Q: What does RPBE on rescaled rev-vdW-DF2 geometries give for subsurface interstitial S under the Rh(111) surface (1.8 S atoms/nm², most stable site up to 2.15 Å deep) (remark: the same calculation in rev-vdW-DF2 missed its lab check on pure metals; a host atom moved far off its site)?
A: The E_abs (S reference: H₂S(g) − H₂(g), exothermic if < 0) is 0.43 eV and the energy with respect to surface-adsorbed S is 2.32 eV.